[HSE] monoclinic KCr3S5 (space group C2/m): calculated energy gap = 1.89 eV
[r2SCANh] Be2PbSnP4 (space group I-4): calculated energy gap = 0.89 eV
[HSE] tetragonal SrAu2Se2 (space group I4_1/amd): calculated energy gap = 2.40 eV
[HSE] ErAsTe (space group Pnma) (remark: 4f levels left out): calculated energy gap = 0.54 eV
[HSE] tetragonal SnGeO4 (space group I4_1md): calculated energy gap = 3.15 eV
[r2SCAN+D4] orthorhombic CuTa2S4 (space group Pnma): calculated energy gap = 0.00 eV
[r²SCAN] monoclinic Mn5Co4Al9 (space group C2/m): calculated energy gap = 0.00 eV
[an optimally tuned hybrid with spin-orbit coupling] zinc-blende CuBr: calculated energy gap = 2.93 eV; vs experiment: band gap = 3.08 eV (direct)
[G0W0 with spin-orbit coupling] Ge4TeSe3 (space group R3m): calculated energy gap = 0.31 eV
[HSE] tetragonal SrAl2Te4 (space group P4/nbm): calculated energy gap = 2.16 eV
[HSE] beta-HfF4: calculated energy gap = 7.79 eV
[G0W0 with spin-orbit coupling] monoclinic K2MgHfO4 (space group P2/m): calculated energy gap = 6.32 eV